{"compound": "bare Ru(0001)", "system": "surface Ru atom (bonded to 9 Ru, and to Al of the adsorbate; level with the adsorbate-free surface's top heavy atom) beside the adsorbed product of the step AlMe3 → AlMe2* + Me*, coverage 0.99 per nm²", "method": "r2SCAN ΔSCF on r2SCAN+rVV10 geometries", "remark": "its lab check passed, but had no case like this; the product may have lower forms", "ruthenium 3d5/2 electron binding energy below the Fermi level after calibration against a single experimental peak [eV]": 279.54, "EB(Ru 3d5/2) − EB(substrate Ru 3d5/2) [eV]": -0.46, "initial-state part of BE(Ru 3d5/2) − BE(substrate Ru 3d5/2) [eV]": -0.43, "core-hole screening contribution to the Ru 3d5/2 BE shift relative to the substrate signal [eV]": -0.03}
{"compound": "W(110) (clean surface)", "system": "reaction WCl5 → WCl4* + Cl* at a full inhibitor layer of (dimethylamino)trimethylsilane (bound by SiMe3(NMe2) → SiC5H14N* + ½ H2; 2.0 per nm²), 1.48 nm² periodic slab, gas held at 10 Pa", "method": "transition-state theory on r2SCAN+rVV10", "remark": "not checked against measurements; from a constrained structure, not a true saddle; other bonds change too; the inhibitors move aside, over an unknown barrier; the product can fall back, so it assumes a further step that takes 1 s; with estimated vibrations", "base-10 logarithm of the per-site net rate in s⁻¹ at 250 °C, assuming no competing reactions": 1.4, "base-10 logarithm of the per-site net rate in s⁻¹ at 400 °C, assuming no competing reactions": 1.1, "base-10 logarithm of the per-site net rate in s⁻¹ at 550 °C, assuming no competing reactions": 0.9}